Calculated properties

Within Boltzmann equation in r²SCAN+rVV10, beta-NaFeO2-type zinc germanium nitride (temperature: 300) is found to have a mean phonon thermal conductivity κ_ph at room temperature calculated using r2SCAN with van der Waals corrections of 68.5 W m-1 K-1, a κ_lat along the lowest-conductivity axis (T = 300 K, BTE, r²SCAN) of 66.51 W m-1 K-1, a ratio of κ_L in the most conductive direction to that in the least conductive at room temperature (Boltzmann transport, r²SCAN) of 1.08, a mean relative phonon linewidth at room temperature (BTE, r2SCAN) of 0.70 % and a Wigner coherence term as a fraction of the total lattice thermal conductivity at room temperature (r2SCAN, Boltzmann transport) of 0.00 %.

Sn1 Te4 Tl2 Zn1 [I-42m] (temperature: 300) was studied in Boltzmann equation in r²SCAN+rVV10, where its mean phonon thermal conductivity κ_ph at room temperature calculated using r2SCAN with van der Waals corrections equals 0.45 W m-1 K-1, its κ_lat along the lowest-conductivity axis (T = 300 K, BTE, r²SCAN) equals 0.30 W m-1 K-1, its ratio of κ_L in the most conductive direction to that in the least conductive at room temperature (Boltzmann transport, r²SCAN) equals 2.53, its mean relative phonon linewidth at room temperature (BTE, r2SCAN) equals 7.38 % and its Wigner coherence term as a fraction of the total lattice thermal conductivity at room temperature (r2SCAN, Boltzmann transport) equals 16.80 %.